Within r2SCAN, Li₂MnSnS₄ [Pc] is found to have an elastic stiffness constant C46 of -0.1 GPa.
Within r2SCAN+rVV10, BaBi₂Sb [C2/m] is found to have an electronic density of states N(EF) with SO coupling of 0.44 per eV per atom.
Within r2SCAN, YAgSnS3 [C2/m] is found to have an electron mass 5° off the a-axis of 0.20 m_e, an electron effective mass along [010] of 0.32 m_e and an effective electron mass at 5° to the ab-plane normal of 0.54 m_e.
Within r2SCAN, Sc₂TiAlO [P4/mmm] is found to have a shear modulus of 73.0 GPa, a Young modulus of 181 GPa, a Poisson's ratio (μ) of 0.24, a D_calc of 3.78 g/cm3, a bulk modulus (K) of 115 GPa and a universal anisotropy index A^U of 0.06.
Ba₂PuTaO₆ [C2/m] was studied in r2SCAN, where its net spin moment equals 0.00 μ_B/atom.
manganese(III) fluoride [Pbam] was studied in r2SCAN+U shifted to the HSE06 gap, where its theoretical offset of the absorption onset above the band gap equals 1.57 eV, its E_onset (direct absorption, α = 10/μm) equals 3.35 eV, its direct optical absorption coefficient α at λ = 589 nm equals 0.00 per μm and its ideal solar conversion efficiency of a 0.5 micron thick PV cell without phonon-assisted absorption equals 1.0 %.
Within r2SCAN, Sr₂IF₃ [C2/m] is found to have an electron effective mass along [010] of 0.52 m_e, an effective mass mn* for electrons 7° away from [101] of 0.99 m_e and an effective mass mn* for electrons 21° away from [101̄] of 1.1 m_e.
sanguite (potassium copper trichloride) was studied in r2SCAN+rVV10, where its net spin moment equals 0.00 μ_B/atom.
Rb₅PTe [P4/mmm] was studied in r2SCAN+rVV10, where its phosphorus electric field gradient (Vzz) equals 1.82 ×10²¹ V/m², its η of the EFG at P equals 0.00, its tellurium electric field gradient (Vzz) equals -4.26 ×10²¹ V/m² and its η of the EFG at Te equals 0.00.
Within r2SCAN, Hf₂ZrPd₄Sb₄ [Pm] is found to have a formation energy of -0.68 eV per atom.
Within r2SCAN, BaAg₂F₈ [I4̄] is found to have an E_above_hull of 0.0 meV/atom, a cohesive energy of 3.41 eV per atom and a D_calc of 4.90 g/cm3.
Within HSE06, Cs₂SnOS₂ [C2/m] is found to have a theoretical bandgap of 3.50 eV.
Sc₃Ru [Immm] was studied in r2SCAN, where its CIELAB lightness L* equals 75, its CIELAB red-green coordinate a* equals -4, its CIE 1976 b* coordinate equals 0.00 and its CIELAB chroma equals 4.
C₈H₈N₂O₄S₂ [P1̄] was studied in r2SCAN+rVV10, where its electron band mass equals 9.90 m_e.
Within r2SCAN+U, MgCr₃(SO₄)₆ [R3] is found to have a Bader volume averaged over Mg sites of 4.6 Å3, a Bader volume averaged over Cr sites of 7.4 Å3, a Bader volume averaged over S sites of 3.4 Å3 and a Bader volume averaged over O sites of 15.1 Å3.
Within r2SCAN, TaCo4Al3 [I4/mmm] is found to have an absorption cross section per unit volume of a small sphere in water from 400 to 700 nm of 10 μm²/μm³ and an absorption cross section per unit volume of a small sphere in water from 700 to 1350 nm of 5.4 μm²/μm³.
Ni₅CuSb₂ [I4/mmm] was studied in r2SCAN, where its Ni 3d orbital occupancy per atom equals 8.9, its occupied Ni 3d band center relative to the Fermi level equals -2.00 eV, its Cu 3d orbital occupancy per atom equals 9.7, its occupied Cu 3d band center relative to the Fermi level equals -3.51 eV, its Sb 5s orbital occupancy per atom equals 1.6 and its occupied Sb 5s band center relative to the Fermi level equals -10.98 eV.
Ca₄PtAg₃ [Pm] was studied in r2SCAN, where its imaginary dielectric function ε2 (interband only) at 3 eV equals 5.3 and its imaginary dielectric function ε2 (interband only) at 5 eV equals 3.3.
Within r2SCAN, barium orthogermanate [Pnma] is found to have a Ba 5p orbital occupancy per atom of 5.9, a normalized first moment of the occupied Ba 5p projected density of states about the VBM of -10.42 eV, a Ge 4s orbital occupancy per atom of 0.5, a normalized first moment of the occupied Ge 4s projected density of states about the VBM of -5.79 eV, a Ge 4p orbital occupancy per atom of 1.0 and a normalized first moment of the occupied Ge 4p projected density of states about the VBM of -2.98 eV.
Mo₂(PO₄)₃ [P1] was studied in r2SCAN+U shifted to the HSE06 gap, where its theoretical offset of the absorption onset above the band gap equals 0.11 eV, its E_onset (direct absorption, α = 10/μm) equals 1.64 eV, its direct optical absorption coefficient α at λ = 589 nm equals 8.2 per μm and its ideal solar conversion efficiency of a 0.5 micron thick PV cell without phonon-assisted absorption equals 29.0 %.
YVF₅ [C2/c] was studied in r2SCAN+U shifted to the HSE06 gap, where its E_onset (direct absorption, α = 1/μm) equals 4.88 eV, its theoretical offset of the absorption onset above the band gap equals 1.09 eV, its E_onset (direct absorption, α = 10/μm) equals 4.98 eV, its direct optical absorption coefficient α at λ = 589 nm equals 0.00 per μm and its ideal solar conversion efficiency of a 0.5 micron thick PV cell without phonon-assisted absorption equals 0.0 %.
Within r2SCAN, Y12Cu6Bi [Im-3] is found to have a saturation magnetization of 0.028 T and a Fermi-level spin polarization of 27 %.
Within r2SCAN, VCoPt₂ [P4/mmm] is found to have a volume dependence of the magnetic moment, ∂ln m/∂ln V of 1.42 and a bulk modulus (K) of 217 GPa.
PbBi₂Po₂S₂ [R3̄m] was studied in HSE06, where its theoretical direct band gap equals 0.52 eV, its theoretical SOC-corrected band gap equals 0.08 eV and its theoretical SOC-corrected minimum direct gap equals 0.18 eV.
Within r2SCAN, Ag3Ga2 [Pnma] is found to have a volume of 17.6 Å³ per atom.
BaEuZnTe3 [Cmcm] was studied in r2SCAN+rVV10, where its occupied Zn 3d band center relative to the Fermi level equals -8.39 eV, its Te 5s orbital occupancy per atom equals 1.8, its occupied Te 5s band center relative to the Fermi level equals -11.83 eV, its Te 5p orbital occupancy per atom equals 4.9 and its occupied Te 5p band center relative to the Fermi level equals -3.25 eV.
Within r2SCAN, Ba4Au [Cm] is found to have a nearest-neighbour Ba–Au distance of 3.40 Å.
AuAsTe [Pca2₁] was studied in r2SCAN+rVV10, where its shear modulus equals 19.7 GPa, its Young modulus equals 50.7 GPa, its Poisson's ratio (μ) equals 0.29, its D_calc equals 8.52 g/cm3, its bulk modulus (K) equals 29.3 GPa and its universal anisotropy index A^U equals 5.9.
Na₂TlPbCl₆ [R3] was studied in r2SCAN+rVV10, where its me* in the ab plane equals 7.0 m_e and its me* along c equals 46 m_e.
alpha-zirconium sulfate was studied in r2SCAN, where its DOS effective mass md* of the conduction band equals 4.9 m_e, its effective density of states in the conduction band at 300 K equals 2.7e+20 per cm³, its E_CB2 − E_CB1 equals 0.00 eV, its effective mass of holes equals 7.9 m_e, its effective hole mass for density of states calculations equals 9.8 m_e and its effective density of states in the valence band at 300 K equals 7.7e+20 per cm³.
Within r2SCAN, TaNi₄Ga [C2/m] is found to have an average partial charge on tantalum by Bader partitioning of 1.21 e, an average partial charge on nickel by Bader partitioning of -0.36 e and an average partial charge on gallium by Bader partitioning of 0.22 e.
Within r2SCAN+U, RaMnO3 [P63/mmc] is found to have a me* in the ab plane of 2.5 m_e and a me* along c of 1.2 m_e.